Simulation summary

| compound | space group | case | theory | cell volume per atom [Å³ per atom] |
|---|---|---|---|---|
| Ba2AgAuBi2 | P-6m2 | 1 + 1 superlattice | r2SCAN | 33.3 |
| orthorhombic FeCoPdNi | Pmmm | - | PBE | 12.3 |
| PdNiSTe | P3m1 | - | PBEsol | 17.2 |
| tetragonal SrEuSi4 | I-4m2 | - | SevenNet-l3i5 (machine-learned potential) | 21.9 |